First-principles data

LDA gives polar orthorhombic ZrO2 (space group Pca2_1) with 6.25% of the cations replaced by Gd and 6.25% by Nb (zero external stress, random alloy modelled by one Zr28Gd2Nb2O64 SQS) (remark: not checked against measurements) a polycrystalline bulk modulus in the Hill approximation of 218 GPa and an arithmetic mean of the Voigt and Reuss shear moduli of 105 GPa.
one-shot HSE06 on r²SCAN+rVV10 orbitals and geometries gives a freestanding (-111)-oriented monoclinic ZrO2 (P21/c) thin film with a thickness of 5 cation layers (6 H2O adsorbed on each surface per 44 Å² cell) (remark: not checked against measurements) an energy with respect to the bulk monoclinic (P21/c) phase and isolated H2O at 0 K of -178.3 meV per cation.
r2SCAN gives a nearest-neighbor N_O–Cu_i pair in m-HfO2 (most stable configuration of each charge state) (remark: not checked against measurements) a defect relaxation volume in charge state +2 at E_F = E_VBM of 7.2 Å3, a relaxation volume for q = +2, E_F at the CBM of 8.9 Å3, a rate of change of the formation energy with equibiaxial tensile strain in (001), charge +2, Fermi level at the top of the valence band of -167 meV/% and a strain sensitivity of the charged-state formation energy at the VBM, q = +2, uniaxial tensile stress along [100], signed per unit tensile strain of -59 meV/%.
HSE06-D3(BJ)//r²SCAN+rVV10 predicts that the etch step (*Si)3SiCl + H2O(g) + H2O(g) → (*Si)3Si(OH) + HCl(g) + H2O(g) (H2O replacing Cl, with a second H2O as the proton's relay) on Si(111), with one Cl on each top Si atom (1.15 nm² cell) (remark: not checked against measurements) has a combined adsorption energy of the two reactant molecules before reaction (negative = exothermic) of -0.44 eV, a reaction energy from the separated reactants to the separated products of 0.21 eV, an energy of the adsorbed product state with respect to the separated reactants of -0.44 eV and an energy to desorb both gaseous products of 0.65 eV.
HSE06 on r²SCAN+rVV10 geometries predicts that non-centrosymmetric orthorhombic HfO2 (Pca2_1) with a cation-site Y fraction of 12.5%, a compensating O-site vacancy fraction of 3.12% and the dopants filling neighbouring cation sheets one at a time perpendicular to the a direction (unstressed, Hf28Y4O62 simulation cell, uniform polarization switching through a tetragonal intermediate structure) (remark: not checked against measurements; the tetragonal structure is distorted; the reversed state isn't stable) has a barrier to reach the tetragonal phase of 40.0 meV per formula unit.
PBEsol on rescaled r²SCAN geometries predicts that a free-standing 0.43 nm thick (100) film of Mo3Al (Pm-3n) (3 atomic layers, both faces Al/Mo-terminated, 300 K, current along the more conductive in-plane <100> axis) (remark: not checked against measurements; functionals differ widely on its moments) has a width-normalized ballistic conductance of 5.26 G₀/nm, a ballistic conductance per unit cross-sectional area of 0.948 ×10¹⁵ S/m², a bulk-normalized ballistic conductance per area of 1.70 and a conductivity normalised by its bulk value at the same constant τ of 1.30.
PBEsol ΔSCF on r²SCAN+rVV10 geometries gives a surface O atom (bonded to 2 Si, and to Al of the adsorbate; 1.0 Å below the adsorbate-free surface's top heavy atom) beside reacted AlHMe2 (split into C2H6Al (on O) and H (on Si)) on amorphous SiO2 with 4.1 OH per nm² (coverage 0.69 per nm²) (remark: its lab check passed, but had no case like this; one small patch, and a learned potential made the glass; the surface is metastable, as it has a lower form; other products may be lower) an O 1s core-electron binding energy (CEBE) from the adsorbate-free substrate's vacuum level on a scale anchored to one measured line of 539.12 eV and an O 1s binding energy shift relative to the substrate peak of 0.96 eV.
LDA on r²SCAN geometries gives slip by 1/2[1-11] on (110) in Mo (Im-3m) (under 3% tensile strain along the plane's normal, counting the work against that constant stress) (remark: not checked against measurements) a γ_usf with in-plane atomic positions held fixed and relaxation along the plane normal of 1273 mJ/m².
PBEsol gives wz-GaN with a cation-site Gd concentration of 16.7% ((0001) film with ε_xx = ε_yy = +1% in the film plane, one Ga40Gd8N48 SQS supercell, all dipoles reversed together via the layered hexagonal structure) (remark: the same calculation in r2SCAN+rVV10 missed its lab check; real films switch at far lower fields) an E_c,int from the path's maximum slope, forward direction of 32.6 MV/cm and an E_c,int from the path's maximum slope, backward direction of 32.8 MV/cm.
ωB97M-V//ωB97X-D3(BJ) predicts that the gas-phase dissociative electron attachment e⁻ + NEtMe2 → CH3N(CH2)CH2CH3 + H⁻ (parent molecule: ethyldimethylamine) (remark: not checked against measurements) has an E_th (thermochemical, 0 K) of 3.11 eV.
scalar-relativistic LDA predicts that an isolated system of one neutral helium atom and one neutral iridium atom (lowest potential curve found, separated-atom asymptote set to zero) (remark: not checked against measurements) has an energy relative to the separated atoms at R = 0.35 Å of 693.0 eV, an energy relative to the separated atoms at R = 0.4 Å of 487.9 eV, an energy relative to the separated atoms at R = 0.45 Å of 349.4 eV and an energy relative to the separated atoms at R = 0.5 Å of 254.0 eV.
r2SCAN gives Pt_i in alpha-Al2O3 (R-3c) (most stable configuration of each charge state) (remark: not checked against measurements) a P_min (q = 0), lowest principal value of the elastic dipole tensor P_ij (P > 0 for expansion) of 34.1 eV, a middle principal value of the elastic dipole tensor P_ij at q = 0 (positive = expands the crystal) of 37.0 eV and a maximum eigenvalue of the elastic dipole tensor P_ij for q = 0 (positive = expansive) of 49.2 eV.